With r2SCAN+U, we obtain for Na3V3O8 in C2/m an average electron effective mass of 29.00 mₑ.